DFT (PBEsol) predicts that GaBAs₂ [P-4m2, #115] has a Debye temperature from elastic constants of 440.4 K.
DFT (PBEsol) gives NiAs-type CuSn a resistivity–mean free path product in the basal plane of 8.342 10⁻¹⁶ Ω m² and a c-axis resistivity–mean free path product of 10.09 10⁻¹⁶ Ω m².
DFT (PBE) gives W [Im-3m] a N(E) within ~0.4 eV of E_F of 0.468 states/eV per atom.
DFT (PBEsol) predicts that rock-salt BaTe [Fm-3m] (-1% biaxial strain in the (110) plane) has a harmonic average of the effective mass of holes over crystal directions of 0.359 m0, a Voigt–Reuss–Hill shear modulus of 18.22 GPa, an aggregate Young's modulus Y (VRH) of 46.38 GPa, a strain energy per atom of 1.722 meV atom⁻¹ and a ⟨σ_∥⟩ (tension positive) of -0.623 GPa.